Computed values

adsorbed Hf(CH$_{3}$O)(CH$_{3}$) on Hf/N-terminated HfN(100) was studied in rev-vdW-DF2, where its minimum adsorbate–surface Hf–N distance equals 2.05 Å, its shortest Hf-Hf bond length at the adsorbate/surface interface equals 3.09 Å, its minimum adsorbate–surface C–Hf distance equals 2.53 Å, its minimum adsorbate–surface O–Hf distance equals 2.25 Å, its Hf–C bond distance in the adsorbate equals 2.25 Å and its Hf–O bond distance in the adsorbate equals 2.07 Å.